DFT results

| Compound | Symmetry | System | Theory | Remark | Result | experiment |
|---|---|---|---|---|---|---|
| Mg<sub>2</sub>Ga<sub>2</sub>Se<sub>5</sub> | P-3m1 | - | r²SCAN+rVV10 | - | density 4.64 g/cm³; energy above competing phases 8 meV/atom; cohesive energy 3.62 eV/atom | - |
| HfV<sub>2</sub>H<sub>4</sub> | I4<sub>1</sub>/a | - | r²SCAN | - | volume 8 Å³ per atom | - |
| SrZn<sub>2</sub>P<sub>2</sub> | P-3m1 | - | r²SCAN | - | volume 20 Å³ per atom | - |
| LiGeSbTe<sub>3</sub> | P3m1 | - | G0W0 with the Wannier-Mott model (from r²SCAN) | estimated for the indirect exciton, with the direct one at 1.17 eV, and with the binding by the Wannier-Mott model | calculated optical gap by G0W0 and the Bethe-Salpeter equation 1.10 eV | - |
| RbBaBr3 | R3c | - | HSE | - | calculated least direct gap 5.69 eV; calculated band gap with spin-orbit coupling 5.54 eV | - |
| TiSnSb | Fddd | (010) surface | GGA-PBEsol | - | surface energy 1.1 J/m² | - |
| MgZr<sub>3</sub>O | Cmcm | - | r²SCAN | - | magnetic moment 0.0 μB per atom | - |
| suolunite (Ca<sub>2</sub>Si<sub>2</sub>O<sub>5</sub>(OH)<sub>2</sub>·H<sub>2</sub>O) | Fdd2 | - | r²SCAN+rVV10 | - | density 2.76 g/cm³; energy above competing phases -5 meV/atom; cohesive energy 5.37 eV/atom | density = 2.683 g/cm³ (suolunite) |
| B19 MoIr | Pmma | - | r²SCAN | - | formation energy -0.3 eV per atom | - |
| Ca<sub>2</sub>CrNbO<sub>6</sub> | P2<sub>1</sub>/c | (001) face | r²SCAN | - | surface energy 1.4 J/m² | - |
| tungsten digermanide | I4/mmm | - | r²SCAN | - | formation energy 0.1 eV per atom | - |
| SiAs<sub>4</sub>Te<sub>7</sub> | P-3m1 | - | r²SCAN+rVV10 | - | density 6.17 g/cm³; energy above competing phases 73 meV/atom; cohesive energy 2.84 eV/atom | - |
| Ca<sub>3</sub>HgBi<sub>2</sub> | P-3m1 | (10-10) face | r²SCAN | - | surface energy 0.5 J/m² | - |
| CaPd3P2 | C2/m | (311) surface | r²SCAN | - | work function 4.4 eV | - |
| Zn<sub>2</sub>V<sub>3</sub>O<sub>8</sub> | P6<sub>3</sub>mc | - | HSE | - | calculated band gap 2.4 eV | - |
| Ti<sub>2</sub>Cu<sub>3</sub> | I4/mmm | (001) face | r²SCAN | - | surface energy 2.0 J/m² | - |
| zinc-blende aluminium phosphide | F-43m | - | HSE | - | calculated least direct gap 4.16 eV; density 2.34 g/cm³; energy above competing phases -567 meV/atom | smallest direct gap = 3.6 eV (298 K), density = 2.4 g/cm³ (cubic, 300 K) |
| LuNi<sub>4</sub>As<sub>2</sub> | P4<sub>2</sub>/mnm | (210) face, without spin polarization | r²SCAN | - | work function 3.9 eV | - |
| A15 trimolybdenum silicide | Pm-3n | (100) face | r²SCAN | - | work function 4.4 eV | - |
| ScCu<sub>2</sub> | I4/mmm | (110) face | r²SCAN | - | surface energy 1.4 J/m² | - |
| K<sub>2</sub>SnAs<sub>2</sub>S<sub>6</sub> | P-3 | - | r²SCAN+rVV10 | - | density 3.23 g/cm³; energy above competing phases -30 meV/atom; cohesive energy 3.45 eV/atom | K2SnAs2S6 (phase not stated): density = 3.18 g/cm³ (calculated from X-ray cell) |
| monoclinic LiYO<sub>2</sub> | - | - | r²SCAN | - | density 4.10 g/cm³; energy above competing phases 15 meV/atom; cohesive energy 6.00 eV/atom | LiYO2 (phase not stated): density = 4.12 g/cm³ |
| GeAs<sub>2</sub>Te<sub>4</sub> | R-3m | without spin polarization | r²SCAN+rVV10 | - | formation energy 0.0 eV per atom | - |
| Cu5O2(PO4)2 | P-1 | - | r²SCAN+U | - | largest atomic moment 0.72 μB; magnetisation 0.00 T; lead of parallel spins over the best other order -16 meV per magnetic atom | - |
| CuAlTeS | Cc | (11-1) face | r²SCAN | - | surface energy 0.5 J/m² | - |
| NaGdCl4 | P-1 | - | r²SCAN+rVV10 | the magnetic order is undecided | largest atomic moment 6.94 μB; magnetisation 0.00 T; lead of parallel spins over the best other order 0.0 meV per magnetic atom | - |
| MnAu | P4/mmm | - | r²SCAN | - | density 12.72 g/cm³; energy above competing phases -12 meV/atom; cohesive energy 3.67 eV/atom; states at Fermi level 0.34 per eV per atom | - |
| CuCdAlS<sub>3</sub> | Cm | - | r²SCAN | - | formation energy -0.9 eV per atom | - |
| Cd<sub>2</sub>MnI<sub>6</sub> | P-31m | - | r²SCAN with spin-orbit coupling in second variation | - | orbital moment of the most magnetic atom in r2SCAN 0.017 μB | - |
| LiLaAlGe2 | P3m1 | - | r²SCAN | - | density 4.64 g/cm³; energy above competing phases 133 meV/atom; states at Fermi level 0.50 per eV per atom | - |
| PbP2S6 | R3 | - | r²SCAN+rVV10 | - | volume 23 Å³ per atom | - |
| ScNi<sub>3</sub>Ge<sub>2</sub> | P6<sub>3</sub>/mmc | - | r²SCAN | - | formation energy -0.5 eV per atom | - |